First-principles data

Task: estimate the hybrid DFT (HSE06) result for the (Ca_Ga + Zn_Ga) complex in beta-Ga2O3 (minimum-energy configuration at every charge state) (remark: the supercell may bias an open shell's anisotropy; not checked against measurements).
Answer: minimum principal component of the elastic dipole tensor, charge state -1, Fermi level at the valence band maximum (positive for expansion) 13.9 eV, middle of the three eigenvalues of the elastic dipole P, charge state q = -1, Fermi level pinned at the VBM, P > 0 for expansion 18.2 eV and largest principal value of the elastic dipole tensor in charge state -1 with the Fermi level at the VBM (positive for lattice expansion) 21.5 eV

Task: estimate the DFT (r2SCAN) result for the (111) PbTe surface (#225) (step-cut slab, t = 18.9 Å, 2D cell 4.62 × 8.00 Å, Pb atom nearest the vacuum) (remark: may depend on the slab's thickness).
Answer: net Bader charge 0.62 e and d_min(Pb-Te) 2.956 Å

Task: estimate the LAK on r²SCAN geometries result for an O atom (bonded to 2 In and 2 Zn; 3.49 Å from the defect) at interstitial H (charge -1; as a hydroxyl; nearest metals Zn at 2.4 Å, Ga at 2.4 Å, In at 2.6 Å, In at 2.8 Å and Zn at 3.0 Å) in a-In–Ga–Zn–O with cation ratio In:Ga:Zn = 2:1:3 (remark: such values missed their lab check; a learned potential made the glass; metals trap two of the electrons, and in HSE06 such forms are almost never as stable as charge +1).
Answer: ¹⁷O quadrupole coupling constant (C_Q) 1.78 MHz

Q: What does DD-RSH-CAM give for Ca on In's site in zinc-blende InSb (F-43m) (remark: this charge state isn't settled)?
A: The nearest-neighbour Ca–Sb distance, charge state +1 is 3.02 Å and the off-center displacement of Ca (charge state +1) is 1.21 Å.

Q: What does PBEsol on HSE06 geometries give for the (Bi_Si + Pt_Si) complex in diamond cubic Si (#227) (charge 0, spin 1/2, about Cs symmetry, nucleus: Si with 3 Si at 2.34 Å and 1 Bi at 2.63 Å, 4.43 Å from the atom with the most spin) (remark: the ground state is unsure; the isotropic part lacks core polarization)?
A: The isotropic ²⁹Si hyperfine parameter A_iso is -13.3 MHz and the ²⁹Si anisotropic HFCC A_aniso (A∥ = A_iso + 2A_aniso) is -7.62 MHz.

Task: estimate the hybrid DFT (HSE06) result for the Sb_Ga defect in ZB GaAs (spin magnetic moments of 1 and 0 μB in charge states +1 and 0, respectively) (remark: such values missed their lab check).
Answer: lattice relaxation energy in charge state +1, starting from the relaxed structure of charge state 0 0.19 eV, mean number of phonons emitted (Huang–Rhys factor) on relaxing in charge state +1 from the charge 0 geometry 21, effective harmonic phonon energy of the q = +1 potential energy curve in the +1/0 configuration coordinate diagram 8 meV, lattice relaxation energy in charge state 0, starting from the relaxed structure of charge state +1 0.14 eV, mean number of phonons emitted (Huang–Rhys factor) on relaxing in charge state 0 from the charge +1 geometry 15 and effective harmonic phonon energy of the q = 0 potential energy curve in the +1/0 configuration coordinate diagram 9 meV

Task: estimate the optB88-vdW//rev-vdW-DF2 result for HCHO* dissociation to CH2* and O* on the Rh(111) surface at a Cp precoverage of 1.9 nm⁻² (surface cell area 1.57 nm²) (remark: the same calculation in rev-vdW-DF2 missed its lab check on clean surfaces' barriers; any barrier to entering the layer is left out).
Answer: ETS − E(gas-phase reactant) -0.06 eV

Q: What does r²SCAN+rVV10 on rescaled r²SCAN geometries give for interstitial Cl in TaB2 (P6/mmm) (under 1 bar each of HCl and H2, if no compound forms) (remark: not checked against measurements; the real crystal is probably full of vacancies, unlike this ideal one; the small cell strains the interstitial, raising its energy)?
A: The log10 of the chlorine solubility (atoms per host atom) at 100 °C is -168.1, the log10 of the chlorine solubility (atoms per host atom) at 400 °C is -95.7 and the log10 of the chlorine solubility (atoms per host atom) at 800 °C is -62.0.

Task: estimate the DFT (r2SCAN) result for a Ga vacancy with added H near the interface of amorphous SiO2 on β-Ga2O3(-201) (site 2.5 Å deep in the β-Ga2O3 layer from interface 1) (remark: one site in one model; a metastable level in HSE06; includes a wider rearrangement of the stack; the same calculation in HSE06 missed its lab check).
Answer: (0/-1) CTL referenced to the VBM of β-Ga2O3 1.62 eV

Q: What does rev-vdW-DF2 give for the reaction CH3C(CH2)CH2* → tmm* + H* on Al-terminated NiAl(100) (tmm: trimethylenemethane) (remark: not checked against measurements)?
A: The reaction energy relative to isolated adsorbed species, without coadsorbate interactions is -0.64 eV.

Q: What does LAK with a full core hole on r²SCAN geometries give for the O atom (of those within 4 Å) whose 1s level changes most at an O vacancy (charge 0) in a-In–Ga–Zn–O with cation ratio In:Ga:Zn = 2:1:2 (remark: such values missed their lab check; a learned potential made the glass; some sites may ionize in a larger cell; some sites include a lasting rearrangement of the glass)?
A: The average O K-edge NEXAFS onset energy (3 sites each bonded to 1 In and 2 Ga, 0.25 Mb cross-section criterion, 1 eV broadening, aligned using the experimental ZnO peak) is 531.96 eV, the mean O K-edge centroid energy for 27 sites (528–548 eV window, 1 eV broadening, calibrated against the experimental ZnO peak) is 538.53 eV, the O K-edge XANES centroid energy (min. of 27 sites, range 528–548 eV, broadening 1 eV, calibrated to the expt. ZnO peak) is 538.08 eV, the max E_centroid across 27 sites for O K-edge XAS (528–548 eV, 1 eV broadening, calibrated on the measured ZnO peak) is 539.14 eV and the 1-sigma spread of the intensity-weighted mean energy of the O K-edge absorption over 27 sites is 0.30 eV.

Task: estimate the HSE06 on r²SCAN geometries result for an In atom (bonded to 6 O; 3.87 Å from the defect) at two interstitial H from a split H2 (charge 0; as one H on metal and a hydroxyl; the metals nearest to either H are In at 1.8 Å, Ga at 2.6 Å, In at 2.7 Å, In at 2.7 Å and In at 2.8 Å) in non-crystalline In-Ga oxide of metal composition In:Ga = 2:1 (remark: such values missed their lab check, which had only other elements; a learned potential made the glass).
Answer: ¹¹⁵In quadrupolar coupling constant C_Q 179 MHz

Q: What does DFT (r2SCAN) give for wurtzite Al0.75Sc0.25N with Zn on 4.17% of the cation sites and Hf on 4.17% of the cation sites (stress-free, one quasi-random Al32Sc12Hf2Zn2N48 cell, uniform polarization reversal through the layered hexagonal structure) (remark: not checked against measurements)?
A: The energy barrier to polarisation reversal, ΔEb is 108.3 meV per formula unit, the E_reversed − E_initial (dopants fixed in place) is 10.5 meV per formula unit and the c-axis spontaneous polarization, half the polarization change on switching is 113.6 μC cm⁻².

Task: estimate the DFT (r2SCAN) result for ZrO2 (P21/c) (baddeleyite structure, axes a < b < c, β = 99°, in shear on (110) along [00-1], other stresses relaxed) (remark: this method missed its lab check).
Answer: τ_ideal (true shear stress, first peak) 7.20 GPa and ideal-strength-to-shear-modulus ratio 0.090

Q: What does r²SCAN ΔSCF give for an O atom (neighbours In at 2.13 Å (which has 5 O), In at 2.14 Å (5 O), In at 2.29 Å (5 O), In at 2.29 Å (5 O); 2.79 Å from the defect) at an O vacancy (charge +2; the missing O was bonded to 3 In and 1 Zn; nearest metals In at 2.0 Å, Zn at 2.2 Å, In at 2.2 Å, In at 2.9 Å and Zn at 3.1 Å) in a-In–Ga–Zn–O with cation ratio In:Ga:Zn = 10:1:1 (remark: not checked against measurements; a learned potential made the glass; includes a lasting rearrangement of the glass; without the cell's charged background, about 0.2 eV higher per unit of positive charge)?
A: The O 1s core-level shift (CLS) from the mean O binding energy in the pristine film is 0.65 eV.

Q: What does HSE06 on r²SCAN+rVV10 geometries give for HfO2:La (Pca2₁, 6.25% cation-site substitution, 1.56% of O sites vacant for charge balance) (film orientation (001), biaxial strain +1%, one Hf30La2O63 SQS, switching path: uniform, via tetragonal) (remark: the tetragonal structure is no minimum here, so the path may pass by others)?
A: The theoretical band gap Eg (at the transition state) is 5.11 eV.

Task: estimate the PBEsol on HSE06 geometries result for the (F_N + Fe_Ga) complex in α-GaN (charge +2, spin 5/2, about Cs symmetry, nucleus: N with 1 Fe at 1.91 Å and 3 Ga at 1.95 to 1.97 Å, 1.91 Å from the atom with the most spin, mean of 2 alike).
Answer: isotropic part of the nitrogen-14 hyperfine tensor 3.44 MHz, nitrogen-14 anisotropic hyperfine parameter (A∥ − a)/2 0.91 MHz, quadrupolar coupling constant CQ for nitrogen-14 -0.74 MHz and N↑ − N↓ in the atom's Voronoi cell 0.236 electrons

Q: What does DFT (PBEsol) give for copper atoms randomly occupying nickel lattice sites in NiSi (#62) (Ni-site fraction 24%, overall site fraction 12.0/100) (remark: a cell changed shape, which a film might not allow)?
A: The smallest nearest-neighbour separation between copper atoms is 2.59 Å, the minimum Cu–Ni nearest-neighbor distance is 2.59 Å, the minimum Cu–Si nearest-neighbor distance is 2.29 Å, the smallest nearest-neighbour separation between nickel atoms is 2.60 Å, the minimum Ni–Si nearest-neighbor distance is 2.22 Å and the smallest nearest-neighbour separation between silicon atoms is 2.57 Å.

Q: What does DFT (r2SCAN) give for an O atom (bonded to 2 Ga and 1 Zn; to 3 Ga without the defect; 3.99 Å from the defect) at interstitial H (charge -1; as a hydroxyl; nearest metals Zn at 2.2 Å, Zn at 2.3 Å, Zn at 2.4 Å, Zn at 2.5 Å and Zn at 2.8 Å) in non-crystalline Ga-Zn oxide of metal composition Ga:Zn = 1:1 (remark: not checked against measurements; a learned potential made the glass; metals trap two of the electrons; includes a lasting rearrangement of the glass; without the cell's charged background, about 0.2 eV higher per unit of positive charge; with the core hole its sign may differ)?
A: The initial-state oxygen 1s core-electron binding energy minus its mean value in the film without defects is -0.24 eV and the O 1s binding energy shift in the initial-state approximation, relative to the same atom without the defect is -0.15 eV.

Task: estimate the HSE06-D3(BJ)//r²SCAN+rVV10 with a ωB97M-V cluster correction result for the reaction O-H* + Ta(NtBu)(NMe2)3 → O-Ta(NtBu)(NMe2)2* + HNMe2 (first ligand exchange) on low-cristobalite SiO2(101) carrying 4.9 single (Q³) SiOH groups per 100 Å² (1.63 nm² supercell) (remark: r2SCAN+rVV10 missed its lab check on barriers; a barrierless path may exist; a lower path may exist).
Answer: Ea (from the adsorbed state) 0.16 eV, barrier height measured from the separated reactants -1.02 eV, reverse barrier from the adsorbed products 1.53 eV and overall barrier for reaction and desorption, taken as the largest uphill energy difference from any earlier to any later state 0.96 eV

Q: What does optB88-vdW//rev-vdW-DF2 give for the reaction N2H4* + I* → NH2NH* + HI* on Mo(321) precovered with 5.4 I per nm² (1.11 nm² cell) (remark: the same calculation in rev-vdW-DF2 missed its lab check on clean surfaces' barriers; the layer rearranges into a higher form than its reference, and a lower one may exist; it binds differently on the clean surface)?
A: The coverage-induced shift of the transition-state energy from its clean-surface value, both relative to the gas phase is 1.55 eV.

Q: What does HISS give for a Si dangling bond (backed by three O) with Al in place of the Si near the interface of SiO2 on the polar faces of 4H-SiC (4.6 Å into the amorphous SiO2 from interface 1, the Si face, (0001), of 4H-SiC against SiO2) (remark: one site in one model; shallow levels aren't counted)?
A: The energetically favored charge state across the whole 4H-SiC bandgap is 0.00 e.

Task: estimate the transition-state theory on PBEsol with r²SCAN+rVV10's prefactor result for a single Ag adatom at a densely packed step edge of Al(100) (remark: the same calculation in r2SCAN+rVV10 missed its lab check on barriers).
Answer: single-path rate of terrace migration by hopping at 25 °C 44 s⁻¹, single-path rate of terrace migration by hopping at 100 °C 6600 s⁻¹, single-path rate of terrace migration by hopping at 250 °C 2e+06 s⁻¹ and single-path rate of terrace migration by hopping at 400 °C 4.7e+07 s⁻¹

Q: What does hybrid DFT (HSE06) give for the Pd_Ti defect in tetragonal SrTiO3 (#140) (charge -2, spin 1, about Ci symmetry, nucleus: Ti with 6 O at 1.80 to 2.02 Å, 3.9 Å from the atom with the most spin, mean of 4 alike) (remark: not checked against measurements; some of the distortion may be the host's own)?
A: The quadrupole coupling constant eQV_zz/h for titanium-47 is -28.4 MHz and the quadrupolar asymmetry parameter ηQ is 0.18.

Q: What does ωB97M-V/SMD//B3LYP-D4 with no outer waters give for the aqueous conversion of [Ba(OH)(H2O)7]⁺ (dodecahedral, singlet) to [Ba(OH)(H2O)6]⁺ (pentagonal bipyramidal, singlet) (balancing H2O in the liquid state) (remark: not checked against measurements)?
A: The standard ΔG at 25 °C is 8.0 kJ/mol.

Task: estimate the DFT (r2SCAN) result for B on C's site next to Cl on C's site in 4H-SiC (P63mc) (4H polytype, charge -2, on the C site with 4 Si at 1.88 to 1.90 Å and the C site with 4 Si at 1.89 Å) (remark: such values missed their lab check; the frozen core may make Si's shifts 10 to 20% too large).
Answer: initial-state Si 2p core-level binding energy shift relative to the pristine crystal for an atom 1.3 Å from the defect center -0.42 eV, Si 2p binding energy shift from the defect-free crystal in the initial-state approximation, for one atom 2.5 Å from the defect centre (lower value of 2 site types at this distance) -1.22 eV, initial-state chemical shift of the silicon 2p binding energy, referenced to the perfect lattice, for the atom with the higher value of 2 distinct kinds lying 2.5 Å from the centre of the defect -1.06 eV, initial-state Si 2p core-level binding energy shift relative to the pristine crystal for an atom 2.7 Å from the defect center 0.34 eV, initial-state Si 2p core-level binding energy shift relative to the pristine crystal for an atom 3.0 Å from the defect center -1.21 eV and initial-state Si 2p core-level binding energy shift relative to the pristine crystal for an atom 3.3 Å from the defect center -1.04 eV

Q: What does DFT (r2SCAN) give for interstitial H near the Si(001)/Al2O3 interface (0.8 Å into the a-Al2O3 layer from interface 2 with the lower (001) face of Si, bonds to 1 O when charged +1, to 1 Si when charged -1) (remark: one site in one model; one charge is only metastable; the defect moves or rebonds away from this site; the same calculation in HSE06 missed its lab check)?
A: The thermodynamic transition level ε(+1/0) relative to the Si valence band maximum is 0.87 eV.

Q: What does DFT (r2SCAN) give for the bcc W Σ5 (310)[001] symmetrical tilt grain boundary containing Cl (1.26 at/nm² of solute) (remark: this method missed its lab check)?
A: The E_seg at the most stable site (reference: most stable site in bulk W, negative = bound) is -2.34 eV.

Task: estimate the r²SCAN ΔSCF on r²SCAN+rVV10 geometries result for a C atom (bonded to O and Co; one of 5 alike) of intact adsorbed dicobalt hexacarbonyl tert-butylacetylene on bare monoclinic-phase HfO2 (-111) substrate (θ = 0.76 nm⁻²) (remark: its lab check passed, but had no case like this; at best metastable, as a reacted form is lower; less sure, as electrons probably drifted into a level that the hole pulls down).
Answer: EB(C 1s) (adsorbate-free surface E_vac = 0, calibrated to one experimental line) 292.21 eV

Task: estimate the harmonic transition-state theory on rev-vdW-DF2 result for the reaction Al(CH3)3* → Al(CH3)2* + CH3* on Al/Co-terminated CoAl(110) precovered with 3.3 PF3 per nm² (0.91 nm² cell) (remark: this method missed its lab check on clean surfaces' barriers; no saddle, as the path falls straight to the products; DFT didn't follow the whole path).
Answer: log10 of the reactive uptake coefficient at 300 °C, excluding site blocking by the layer -2.0

Task: estimate the hybrid DFT (HSE06) result for interstitial H near the Ge(001)/HfO2 interface (0.4 Å into the Ge from interface 2, the lower (001) face of Ge against HfO2, bonded to 1 O at charge +1, bonded to 1 O at charge -1) (remark: one site in one model; one charge is only metastable; its rebonding leaves an atom further out short of a bond; its depth differs with its charge; this method missed its lab check).
Answer: thermodynamic transition level ε(+1/0) relative to the Ge valence band maximum 2.82 eV, CTL (+1/0) depth below the Ge CBM -2.16 eV, +1/0 trap level above the valence band edge of amorphous HfO2 4.61 eV and (+1/0) charge transition level below the CBM of amorphous HfO2 0.94 eV

Q: What does LAK with a full core hole on r²SCAN geometries give for an O atom (neighbours Ga at 1.85 Å (which has 4 O), Ga at 1.87 Å (4 O), Zn at 1.94 Å (3 O); 2.62 Å from the defect) at an O vacancy (charge 0; the missing O was bonded to 2 In, 1 Ga and 1 Zn; nearest metals Zn at 1.7 Å, In at 2.1 Å, In at 2.1 Å, Ga at 2.5 Å and In at 3.3 Å) in a-In–Ga–Zn–O with cation ratio In:Ga:Zn = 1:2:1 (spectral broadening 1 eV, measured ZnO peak used as the energy calibration standard) (remark: not checked against measurements; a learned potential made the glass)?
A: The X-ray absorption cross-section σ at O K-edge peak 1 of 4 is 1.04 Mb, the maximum cross-section σ_max of O K-edge absorption peak 2 of 4 is 0.98 Mb, the oxygen K-edge X-ray absorption cross section at peak 3 of 4 is 0.35 Mb and the oxygen K-edge X-ray absorption cross section at peak 4 of 4 is 0.43 Mb.